DFT results

r2SCAN gives cubic Ti2C a real part of the dielectric function at 633 nm of -4.1 and an imaginary part of the dielectric function at 633 nm of 18.